First-principles data

Crystal & Space group & Case & Method & Remark & Result & observed \\
\hline
ordered W₀.₅Mo₀.₅N & P3m1 & - & DFT (LDA) & - & N(E) within ~0.4 eV of E_F 0.369 states/eV per atom & - \\
SiGeN₂O (1 0 0) surface & P2₁ & film 9.5 angstroms in thickness & DFT (LDA) & - & E_vac − E_VBM 7.00 eV & - \\
ordered Sc₀.₅In₀.₅N & P3m1 & - & DFT (PBEsol) & - & lattice parameter along the a axis 3.597 Å; lattice constant c 15.52 Å; volumetric mass density 5.381 g/cm³; ⟨d_NN⟩ 2.108 Å; average distance d_avg from In to the 4 nearest atoms 2.166 Å & - \\
Al₅Zn₂ (1 0 0) surface & C2/m & film 14.1 angstroms in thickness & DFT (PBE) & - & calculated band gap 0.00 eV & - \\
Zn₂HgCdS₄ & R3m & V_Cd⁰ defect, supercell of 32 atoms & AM05 & doubtful: the moment doesn't fit the electron count, so bands are partly filled on this k-mesh & calculated widest DOS gap near the Fermi level E_F 1.138 eV; calculated E_gap (HOMO-LUMO) 0.000 eV & - \\
titanium orthosilicate (0 1 0) surface & Cmmm & film 9.5 angstroms in thickness & LDA+U & - & CBM depth below vacuum 6.76 eV & - \\
ordered Si₀.₅Ge₀.₅ & I2₁2₁2₁ & Bi_Si defect (site 2 of 2), 1 out of 16 & DFT (PBEsol) & - & substitutional energy 1.37 eV & - \\
GeSi₂ (1 0 0) surface & C2/m & H-terminated 5.8 Å slab & DFT (PBEsol) & - & E_vac − E_VBM 4.81 eV & - \\
CdZnS2 & R3m & (11-20) surface, 7.9 Å film & DFT (PBE) & - & CBM depth below vacuum 3.98 eV & - \\
Hf₂CN (0 1 0) surface & Pmmn & film 4.5 angstroms in thickness & DFT (LDA) & - & electron work function 2.64 eV & - \\
Rb2SnF6 & P-3m1 & (10-10) surface, 10.7 Å film & DFT (PBEsol) & - & calculated band gap 5.02 eV & - \\
SnSiO4 & Pnc2 & - & rigid-ion Morse (force field) & - & bulk modulus B_0 176 GPa & - \\
NbTiGeSi₃ (1 0 0) surface & C2 & film 4.2 angstroms in thickness & DFT (r2SCAN) & doubtful: it includes the strain energy of another functional's geometry & surface energy σ 1.56 J/m2 & - \\
Ge₂SiC (1 0 0) surface & Pmn2₁ & film 4.6 angstroms in thickness & DFT (PBEsol) & - & electron work function 4.86 eV & - \\
B1 indium nitride & - & - & DFT (r2SCAN) & - & lattice parameter along the a axis 4.662 Å; volumetric mass density 8.444 g/cm³; ⟨d_NN⟩ 2.331 Å; average distance d_avg from In to the 6 nearest atoms 2.331 Å & InN (wurtzite, P63mc): density 6.78 g/cm³ \\
PdK₂C₂ & P3̄m1 & Kᵢ⁰ defect, pure-element reservoirs, 30-atom supercell & DFT (PBE) & - & defect formation energy 0.92 eV & - \\